Calculated properties

## Au2CdGeTe4 (space group I-42m)
OFR2 results
cell volume per atom: 30.9 Å³/atom

## rhombohedral Ba2OS (space group R-3m, #166)
HSEsol results
cell volume per atom: 25.6 Å³/atom